When BaHfSbBi (11-20) (space group R3m) (t_film = 6.6 Å) is calculated with optB88-vdW (remark: doubtful: it includes the strain energy of another functional's geometry), the surface energy σ is 0.8 J/m^2.
We ran HSE06@PBE on beta-NaS (space group P6_3/mmc) (at a (0001) biaxial strain of +1%) and found that its calculated maximum gap around the Fermi energy is 2.392 eV and its calculated HOMO-LUMO gap is 2.392 eV.
When B-type Sc2O3 (100) (space group C2/m) (t_film = 17.2 Å) is calculated with GGA-PBEsol, the avg. NN distance r_NN is 2.054 angstrom, the geometric slab thickness excluding atomic radii is 16.20 angstrom and the minimum interatomic distance is 2.001 angstrom.
When NaLiGaH2 (space group I4mm) is calculated with GGA-PBE (remark: doubtful), the electronic DOS in a window of about ±0.2 eV centered on the Fermi energy is 0.096 states/eV per atom.
When ordered Al0.75Ga0.25As (space group P-43m) is calculated with LDA, the frequency of the highest optical mode at Γ in the computed cell is 378.4 1/cm.
When MgO (110) (space group Fm-3m) (t_film = 14.9 Å) is calculated with PBE0@PBE, the IP is 6.4 eV. Measurements on MgO (Fm-3m) find an ionisation energy of 6.7 eV (MIES).
When the (001) surface of CoNiSi2 (space group P21) (4.4 Å film) is calculated with GGA-PBEsol, the work function φ is 4.8 eV.
We ran GGA-PBE on a neutral Si vacancy (site 5 of 6) in Ge3Si6C (space group Cm) (30-atom cell, μ_i = μ_i(pure element)) (remark: doubtful: it includes the strain energy of another functional's geometry) and found that its formation energy is 2.0 eV.
When Bi at the Sb position in Ga2AlAs2Sb (space group Cm) (1 in every 6 substituted) is calculated with GGA-PBE, the substitutional energy is 0.5 eV.
We ran PBE0@PBE on the (11-20) surface of CdZnTe2 (space group P3m1) (8.8 Å film) and found that its calculated band gap is 3.2 eV.
We ran revPBE+D3(BJ) on a free-standing 2D crystal of Sb2Te3 (space group Pnma) (1L) and found that its calculated band gap is 0.8 eV. As measured, bulk Sb2Te3 (rhombohedral, R-3m) has a band gap of 0.3 eV.
We ran GGA-PBE on S at the Br position in a sheet of Ge2PBr (1 in every 8 substituted) (remark: doubtful) and found that its work function φ is 5.6 eV.
When ThCr4Al8 (space group I4/mmm) is calculated with GGA-PBEsol, the electronic DOS in a window of about ±0.4 eV centered on the Fermi energy is 0.786 states/eV per atom, the spin polarization near E_F is -4.43 % and the maximum local spin moment is 0.384 Bohr magnetons.
When a free-standing 2D crystal of 1T-TiTe2 (space group P-3m1) (2L) is calculated with r2SCAN+D3(BJ), the energy of cleavage is 0.4 J/m^2.
We ran r2SCAN+D3(BJ) on a free-standing 2D crystal of CdPSe3 (space group R-3) (1L) (remark: doubtful) and found that its energy of cleavage is 0.3 J/m^2.
We ran PET-MAD-S 1.6 (machine-learned potential) on ordered Si2Ge0.5Sn0.5C (space group Pm) and found that its average volume per atom is 16 Å³/atom.